Simulation summary

Mo4Al (I4/m) was studied in r2SCAN, where its reflectance at 450 nm equals 57 %, its reflectance at 550 nm equals 62 %, its reflectance at 633 nm equals 61 % and its reflectance at 650 nm equals 60 %.